Simulation summary

NaMnVF6 (space group P42nm, No. 102) (+1% equibiaxial strain in (001), other strain components zero) was studied in LAK, where its largest spin moment on one atom equals 4.606 μB.

Within PBEsol, CoIrGe2Si2 (space group R-3m, No. 166) is found to have a density of 8.448 g/cm³, a mean distance to the nearest neighbour of 2.358 Å, a lattice constant a of 3.917 Å, a lattice constant c of 20.09 Å and a mean distance from the Ir site to its 8 nearest neighbours of 2.524 Å.

Ti7C3N4 (space group R3m) (+1.5% biaxial strain in the (11-20) plane) was studied in r2SCAN, where its strain normal to the (11-20) plane equals -0.771 %.

Ti4CN3 (space group C2/m, No. 12) (uniaxially strained by +0.8% along [100]) was studied in PET-OMat-S (machine-learned potential), where its volume equals 9.8 Å³ per atom.